Computed values

compound & symmetry & functional & heat of formation [eV atom⁻¹] & measured \\
\hline
LiLu2AgO4 & P2/m & r2SCAN+rVV10 & -2.80 & - \\
Cr$_{5}$B$_{3}$ & I4/mcm & r2SCAN meta-GGA & -0.28 & formation enthalpy -248.9 kJ/mol (tetragonal, 298 K) \\
Ti$_{3}$Lu$_{2}$O$_{7}$S$_{2}$ & Pbcm & HSE06 hybrid DFT & -3.04 & - \\
ZrCs$_{2}$O$_{3}$ & Cmce & r2SCAN+rVV10 & -2.63 & - \\
MgAl2O4 & Cmm2 & HSE06 hybrid DFT & -3.08 & MgAl2O4 (cubic, Fd-3m): formation enthalpy -2312.9 kJ/mol (298 K) \\
La2Pt & Pnma & r2SCAN meta-GGA & -0.90 & - \\
Fe$_{3}$Ta$_{2}$Ge$_{2}$ & R3m & r2SCAN meta-GGA & -0.14 & - \\
IrGd$_{5}$Te$_{4}$ & I4/m & r2SCAN+rVV10 & -1.47 & - \\
Ti$_{3}$WO$_{14}$P$_{2}$ & P1 & r2SCAN meta-GGA & -2.76 & - \\
FeZn$_{3}$O$_{4}$ & Pmn2$_{1}$ & r2SCAN+U & -1.61 & - \\
Li2MgHfO4 & P2/c & r2SCAN meta-GGA & -2.96 & - \\
CaBaCsH$_{3}$S & P4/nmm & r2SCAN meta-GGA & -0.88 & - \\